{"compound": "sodium praseodymium telluride NaPrTe2", "space_group": "R-3m, No. 166", "method": "r²SCAN+rVV10", "remark": "4f moments left out", "net spin moment [μ_B/atom]": 0.00}
{"compound": "MgO6Sb2", "space_group": "C2/m, No. 12", "method": "r2SCAN", "net spin moment [μ_B/atom]": 0.00}